r²SCAN+rVV10 gives the reaction ZrCl2* + 2 F* → Zr vacancy + ZrF2Cl2(g) at a top Zr atom (originally bonded to 6 F; already out on the surface, 6.4 Å from its lattice site) on fluorinated m-ZrO₂(-111) with 18.0 F/nm² (after surface restructuring, in a cell of 1.33 nm²) (remark: not checked against measurements; the surface has many rebuilt forms, and lower ones may exist; the surface is metastable, as it has a lower form) an etch product desorption energy of 2.45 eV.

ωB97M-V//r²SCAN+rVV10 predicts that the reaction AlCl3(CH3CN)* + 3 H* (on O) → Al vacancy holding 3 H + AlCl3(CH3CN)(g) at a top Al atom (originally bonded to 3 O) on α-Al₂O₃ (0001), clean surface (periodic surface cell, 1.37 nm² in area) (remark: not checked against measurements; a state may be metastable) has an etch product desorption energy of 2.90 eV.

RPBE//r²SCAN+rVV10 predicts that the reaction Ni(CO)4* → Ni(CO)4(g) at the added Ni atom (originally bonded to 3 Ni) on Ni(111) with an adatom (1.30 nm² cell) (remark: not checked against measurements; a state may be metastable) has an etch product desorption energy of 0.96 eV.

r²SCAN+rVV10 predicts that the reaction Al(NH2)* + 2 F* → AlF2(NH2)(g) at the added Al atom (originally bonded to 5 F) on α-AlF3(01-12) with one added AlF3 unit (1.92 nm² cell) (remark: not checked against measurements) has an etch product desorption energy of 4.00 eV.

RPBE//r²SCAN+rVV10 predicts that the reaction Ba(HCOO)* + F* → Ba vacancy + BaF(HCOO)(g) at a top Ba atom (originally bonded to 7 F) on BaF₂ surface with (111) orientation (periodic surface cell, 1.48 nm² in area) (remark: not checked against measurements) has an etch product desorption energy of 3.65 eV.

RPBE//r²SCAN+rVV10 gives the reaction Co(CH3COO)2* + 2 H* (on O) → Co vacancy holding 2 H + Co(CH3COO)2(g) at a top Co atom (originally bonded to 5 O) on clean CoO(100) (periodic surface cell, 1.42 nm² in area) (remark: not checked against measurements; a structure isn't fully relaxed; another spin state is close in energy) an etch product desorption energy of 1.04 eV.

HSE06-D3(BJ)//r²SCAN+rVV10 predicts that the reaction HfCl* + 3 F* → Hf vacancy + HfF3Cl(g) at a top Hf atom (originally bonded to 6 F) on HfF₄ surface with (-111) orientation (periodic surface cell, 1.78 nm² in area) (remark: not checked against measurements) has an etch product desorption energy of 2.78 eV.

HSE06-D3(BJ)//r²SCAN+rVV10 predicts that the reaction MgCl2(DME)* + 2 H* (on O) → Mg vacancy holding 2 H + MgCl2(DME)(g) (DME = 1,2-dimethoxyethane) at a top Mg atom (originally bonded to 5 O) on clean MgO(100) (periodic surface cell, 1.41 nm² in area) (remark: not checked against measurements; a state may be metastable) has an etch product desorption energy of 3.37 eV.